1. Sr2IrRh4Sb3 (P-4m2): optB88-vdW D(E) averaged from about 0.4 eV below to about 0.4 eV above E_F 0.712 states/eV per atom
2. AuCuIn (I4mm), Sn substitutional on In, doped with 20% tin: MS-PBEl D(E) averaged from about 0.4 eV below to about 0.4 eV above E_F 0.304 states/eV per atom
3. ordered Zr1.5Ti1.5Au (Pmm2), neutral missing Au atom (site 2 of 2), supercell of 32 atoms: HSE12s D(E) averaged from about 0.4 eV below to about 0.4 eV above E_F 0.729 states/eV per atom
4. Sc3RhPt3 (R-3), Zr substitutional on Sc, doped with 8.33% zirconium: r²SCAN D(E) averaged from about 0.4 eV below to about 0.4 eV above E_F 0.475 states/eV per atom
5. Zr2Si (I4/mcm), Nb substitutional on Zr, 1-in-16 replacement: SCAN D(E) averaged from about 0.4 eV below to about 0.4 eV above E_F 0.510 states/eV per atom
6. La2Rh3AuGa4 (P-4m2): HSEsol D(E) averaged from about 0.4 eV below to about 0.4 eV above E_F 0.609 states/eV per atom
7. Rb2NbCl6 (Fm-3m), neutral missing Nb atom, supercell of 36 atoms: HSE12 (remark: doubtful: the run may have ended in a false, metastable or unconverged electronic or spin state) D(E) averaged from about 0.4 eV below to about 0.4 eV above E_F 0.347 states/eV per atom
8. YZn2Al2 (I4/mmm): PBEsol D(E) averaged from about 0.4 eV below to about 0.4 eV above E_F 0.279 states/eV per atom
9. MnPd5As (P4/mmm), Pb substitutional on As, 1-in-4 replacement: PBEsol D(E) averaged from about 0.4 eV below to about 0.4 eV above E_F 0.394 states/eV per atom, spin polarization around the Fermi energy 32.36 %, M_tot per cell 17.1 Bohr magnetons, largest atomic spin magnetic moment 3.969 Bohr magnetons
10. Ir2CoNiAl4 (P4/mmm): BLYP D(E) averaged from about 0.4 eV below to about 0.4 eV above E_F 0.395 states/eV per atom, spin polarization around the Fermi energy 6.65 %, largest atomic spin magnetic moment 0.427 Bohr magnetons
11. MoIr3 (P63/mmc): OFR2 D(E) averaged from about 0.4 eV below to about 0.4 eV above E_F 0.634 states/eV per atom
12. Mo2Fe (Fmmm): PBEsol (remark: doubtful: the cells may differ in a second way, such as a distortion that only some of them made, so their differences needn't come from the stated change) D(E) averaged from about 0.4 eV below to about 0.4 eV above E_F 1.044 states/eV per atom
13. Sr6Ga9Al13Zn2 (P1), near pair: HISS D(E) averaged from about 0.4 eV below to about 0.4 eV above E_F 0.190 states/eV per atom
14. SrMgIrO6 (P312), neutral native Sr interstitial, supercell of 27 atoms: r²SCAN D(E) averaged from about 0.4 eV below to about 0.4 eV above E_F 0.634 states/eV per atom
15. Ca2CoC2N2 (Ibam), Ga substitutional on Co, 1-in-4 replacement: HSE06 D(E) averaged from about 0.4 eV below to about 0.4 eV above E_F 0.138 states/eV per atom
16. Ni2InZn (I4/mmm): EV93 D(E) averaged from about 0.4 eV below to about 0.4 eV above E_F 0.560 states/eV per atom